Formula & System & Method & Remark & Br off-centering distance d$_{off}$ [Å] \\
\hline
Si & substitutional Br atom (Br$_{Si}$), q = +1 & r2SCAN meta-GGA & rough, as its electronic state depends on the k-points & 0.07 \\